Calculated properties

orthorhombic CuO3Pd (space group Cmmm) | r2SCANh | formation enthalpy: -0.57 eV per atom
monoclinic GaS2Tl | DFT (r2SCAN) | formation enthalpy: -0.78 eV per atom
monoclinic Ag12Cd12Ga11CmTe36 (space group Cm) | r2SCAN+rVV10 | formation enthalpy: -0.38 eV per atom
trigonal CuO4Re (space group P3121) | DFT (r2SCAN) | formation enthalpy: -1.41 eV per atom
CsHf4Ta2N9 (space group P-1) | DFT (r2SCAN) | formation enthalpy: -1.55 eV per atom
triclinic S18Sc17Se18Sn (space group P-1) | DFT (r2SCAN) | formation enthalpy: -1.62 eV per atom
hexagonal GeTaW (space group P-62m) | DFT (r2SCAN) | formation enthalpy: -0.16 eV per atom
wurtzite InN (space group P63mc) | r2SCAN+rVV10 | formation enthalpy: -0.15 eV per atom [experiment: formation enthalpy -4.8 kcal/mol (298 K)]